## SrAuCuSi2 [I-4m2, no. 119]
PET-OMAD-S (machine-learned potential) results
bulk modulus: 91 GPa

## MoTa2W3 [P2/m, no. 10]
EAM (force field) results
bulk modulus: 259 GPa

## InGa3P3Sb [P3m1, no. 156]
HSE06 results
bulk modulus: 71 GPa

## InGa2Al2Sb5 [I-4m2, no. 119]
PBEsol results
bulk modulus: 51 GPa

## Sr2In2O5 [C2/m, no. 12]
PET-OMat-S (machine-learned potential) results
bulk modulus: 108 GPa

## Cs2CaCd2S4 [C2/m]
MACE-MPA-0 (machine-learned potential) results
bulk modulus: 24 GPa

## SnZrSe3Te [P3m1, no. 156]
rVV10 results
bulk modulus: 33 GPa

## CrFeIr2 [I-4m2, no. 119]
PET-OMat-S (machine-learned potential) results
bulk modulus: 243 GPa

## NaGaIn2F6 [R-3m, no. 166]
PET-MAD-S 1.6 (machine-learned potential) results
bulk modulus: 53 GPa

## CsSnTeS2 [P1, no. 1]
PBEsol results
bulk modulus: 14 GPa

## Na2SrSnCl6 [R3, no. 146]
B3LYP+SOC results
bulk modulus: 21 GPa

## InGaSe3 [P63/mmc, no. 194]
vdW-DF3-opt2 results
bulk modulus: 58 GPa